DFT-r2SCAN gives N substituting for S (site 1 of 3) in BaCaGeS4 in P21/m (1 in 16) a total spin magnetic moment of the cell of 1 μB and a largest on-site spin moment of 0.639 μB.